Task: estimate the r2SCAN+rVV10 result for ordered ZnSnSb1.5P0.5 in C2.
Answer: E_hull 21 meV atom⁻¹, energy of cohesion 2.89 eV per atom, density ρ 5.54 g/cc and formation energy E_f calculated with spin–orbit coupling (SOC) -0.107 eV per atom